(001)-oriented polar orthorhombic Hf$_{0.5}$Zr$_{0.5}$O$_2$ (space group Pca2_1) between short-circuited (110)-oriented vanadium electrodes, 8 cation planes thick, ordered alloy, bcc V strained to fit the film, abrupt single-domain model, polarization counted from cubic fluorite, at the interface that the polarization points away from by r²SCAN+rVV10 (remark: not checked against measurements) => areal density of contacts from the film's O to the electrode's V 22.7 per nm², shortest length of contacts from the film's O to the electrode's V 1.97 Å, mean length of contacts from the film's O to the electrode's V 2.07 Å, areal density of contacts from the film's Zr to the electrode's V 16.4 per nm², shortest length of contacts from the film's Zr to the electrode's V 2.74 Å, mean length of contacts from the film's Zr to the electrode's V 3.42 Å
MFM capacitor of tetragonal (P4mm) KNbO$_3$ (001) with its VN(001) top and bottom electrodes shorted, 17 cation planes thick, ending in NbO2, rock-salt VN strained to fit the film, abrupt single-domain model, at the interface that the polarization points toward by r²SCAN+rVV10 (remark: not checked against measurements) => areal density of contacts from the film's O to the electrode's V 12.7 per nm², shortest length of contacts from the film's O to the electrode's V 2.05 Å, mean length of contacts from the film's O to the electrode's V 2.05 Å, areal density of contacts from the film's Nb to the electrode's N 6.3 per nm², shortest length of contacts from the film's Nb to the electrode's N 2.21 Å, mean length of contacts from the film's Nb to the electrode's N 2.21 Å
metal-ferroelectric-metal stack of (001)-oriented P4mm BaTiO$_3$ and V(001) electrodes at zero bias, 17 cation planes thick, ending in TiO2, bcc V strained to fit the film, abrupt single-domain model, at the interface that the polarization points toward by r²SCAN+rVV10 (remark: not checked against measurements; the electrode is strained by up to 5.9%) => areal density of contacts from the film's O to the electrode's V 12.7 per nm², shortest length of contacts from the film's O to the electrode's V 1.93 Å, mean length of contacts from the film's O to the electrode's V 1.93 Å, areal density of contacts from the film's Ti to the electrode's V 31.8 per nm², shortest length of contacts from the film's Ti to the electrode's V 2.77 Å, mean length of contacts from the film's Ti to the electrode's V 2.89 Å
shorted ferroelectric capacitor of (001)-oriented ZrO$_2$ (space group Pca2_1) with VO$_2$-terminated SrVO$_3$(001) electrodes, 8 cation planes thick, cubic perovskite SrVO3 strained to fit the film, abrupt single-domain model, polarization counted from cubic fluorite, at the interface that the polarization points away from by r²SCAN+rVV10 (remark: not checked against measurements; the electrode is strained by up to 6.3%; an electrode reconstructed) => areal density of contacts from the film's O to the electrode's V 15.0 per nm², shortest length of contacts from the film's O to the electrode's V 2.00 Å, mean length of contacts from the film's O to the electrode's V 2.04 Å, areal density of contacts from the film's Zr to the electrode's O 7.5 per nm², shortest length of contacts from the film's Zr to the electrode's O 2.20 Å, mean length of contacts from the film's Zr to the electrode's O 2.20 Å